Compound & Symmetry & System & Functional & Remark & Result \\
\hline
Ag$_{2}$InGaSe$_{4}$ & I$\bar{4}$, tetragonal & - & phonons at Γ and the response to a field (r2SCAN) & - & zero-frequency dielectric constant ε(0) given to AMSET 11.0; effective phonon energy for polar optical scattering 23 meV \\
CaLaMg & P4/nmm & - & r2SCAN+rVV10 & the magnetic order is undecided & maximum atomic magnetic moment μ$_{max}$ 0.16 μ_B; spontaneous magnetization 0.00 T; spin polarization ratio at the Fermi energy (absolute value) 0.00 %; min(E$_{non}$-FM) − E$_{FM}$ 0.0 meV per magnetic atom \\
CaGa4O7 & C2/c & temperature: 300, mass of: Ca, mass: 87.6 & Boltzmann equation in r2SCAN, with Ca's mass set to 87.6 & - & r2SCAN Boltzmann-transport lattice thermal conductivity κ$_{lat}$ at room temperature, averaged over x, y and z, with the mass of one element artificially changed 6.41 W/(m·K); r2SCAN Boltzmann-transport lattice thermal conductivity κ$_{l}$ along the best-conducting direction at room temperature after mass substitution on one element 8.35 W/(m·K); minimum over directions of the lattice thermal conductivity κ$_{l}$ at room temperature from r2SCAN Boltzmann transport with mass substitution on one element 5.35 W/(m·K); ratio of maximum to minimum directional lattice thermal conductivity at room temperature from the Boltzmann transport equation with r2SCAN and an altered atomic mass for one element 1.56; orientationally averaged lattice thermal conductivity κ$_{l}$ at room temperature with monoisotopic elements and mass substitution on one species (Peierls–Boltzmann equation, r2SCAN) 6.45 W/(m·K); mean relative phonon linewidth at room temperature (BTE, r2SCAN, one element's mass changed) 1.30 % \\
MnTi$_{2}$S$_{6}$ & C2/m, monoclinic & - & r2SCAN+rVV10 & - & maximum atomic magnetic moment μ$_{max}$ 2.93 μ_B; spontaneous magnetization 0.00 T; min(E$_{non}$-FM) − E$_{FM}$ -1 meV per magnetic atom \\
Cu$_{2}$BeGeTe$_{4}$ & I$\bar{4}$, tetragonal & - & HSE06 with spin-orbit coupling where it matters, over all directions & - & average electron effective mass 0.25 m_e \\
Sr$_{2}$MnZrO$_{6}$ & Fm$\bar{3}$m, cubic & - & r2SCAN+U & - & net magnetization 0.00 μB/atom \\
(321) Os$_{3}$Ge$_{7}$ surface & Im$\bar{3}$m, cubic & - & r2SCAN meta-GGA & - & specific surface energy 1.35 J/m^2 \\
(001) scheelite-type praseodymium arsenate surface & - & - & r2SCAN meta-GGA & 4f levels left out & ionisation energy 7.29 eV \\
Cu$_{4}$TiSe$_{4}$ & I$\bar{4}$2m, tetragonal & - & r2SCAN+rVV10 & - & calculated density 5.88 g/cm^3; energy relative to the most stable decomposition products -8 meV atom⁻¹; E$_{coh}$ 4.15 eV per atom \\
TaRh2 & Pnma & - & r2SCAN meta-GGA & - & net magnetization 0.00 μB/atom \\
InSb$_{3}$S$_{6}$ & R3m, rhombohedral & - & HSE06+D3 & - & net magnetization 0.00 μB/atom \\
MgCd$_{2}$ZnTe$_{4}$ & I$\bar{4}$, tetragonal & - & HSE06 hybrid DFT & - & computed electronic band gap 2.06 eV \\
Gd3GaO6 & Cmc21 & - & Meep, on r2SCAN with the gap of HSE06 & - & wire-grid polarizer extinction ratio at 193 nm 11.2 dB; TM transmittance of the wire-grid polarizer at 193 nm 43 % \\
Dy$_{3}$Rh$_{2}$In$_{3}$ & P$\bar{6}$2m, hexagonal & - & r2SCAN+rVV10 & - & average volume per atom 22.2 Å3/atom \\
LaMgNi$_{2}$Ge$_{2}$ & P$\bar{3}$m1, trigonal & - & phonons alone in r2SCAN, at 300 K & - & mean free path of conduction electrons at room temperature with the r2SCAN meta-GGA 3.3 nm \\
CrPS$_{3}$ & C2/m, monoclinic & - & r2SCAN+rVV10 & - & average volume per atom 19.1 Å3/atom \\